rev-vdW-DF2 run on the reaction cyclo[C(CHCH)CHCHCHCHCH]* + O* → cyclo[C(CHC)CHCHCHCHCH]* + OH* on Ru(0001) (remark: not checked against measurements) finished: energy of reaction with all species adsorbed separately = 0.47 eV
r2SCAN meta-GGA run on Cl diffusion along the bcc Mo Σ3[1-10](112) STGB (remark: this method missed its lab check) finished: ΔE_seg (reference: most stable solute site in bulk Mo, negative = segregation favored) = -0.63 eV
HSE06 (partly with r²SCAN force constants) + T-matrix and Boltzmann transport run on gallium monoarsenide (GaAs), vacancy on Ga's site, 1E20 defects/cc, defect charge -3, free-carrier scattering off (remark: the same calculation in r2SCAN missed its lab check on dopants that give free carriers; the defect's scattering is probably a little low; the change in the bonds probably reaches beyond the atoms calculated; from a small supercell, whose images affect the defect strongly; a lower structure may have been missed; this charge state may not be the stable one) finished: lattice thermal conductivity suppression (1 − κL/κL,0) at 300 K = 58 %, extra thermal resistivity at T = 300 K = 30 m K/kW
r2SCAN meta-GGA run on Y/Ta co-substituted Pca2₁ ZrO2 (Y on 6.25% of cation sites, Ta on 6.25% of cation sites), (001) film, 0% biaxial strain, one Zr28Y2Ta2O64 SQS, lowest-barrier unconstrained switching path found, 32 f.u. (remark: not checked against measurements; its saddle is one of uniform reversal) finished: transition-state energy for polarization switching, relative to the initial polar state = 31.1 meV per formula unit